Pb₃STeSe in C2/m, No. 12, +1.2% equibiaxial strain in (100) / r2SCAN / calculated VBM–CBM gap 0.66 eV